## Ru(C2H5)Cl3* → Ru(C2H4)Cl3* + H* on the Al-terminated RuAl(100) surface
optB88-vdW//rev-vdW-DF2 results
remark: the same calculation in rev-vdW-DF2 missed its lab check
barrier height from the adsorbed reactant to the transition state: 1.53 eV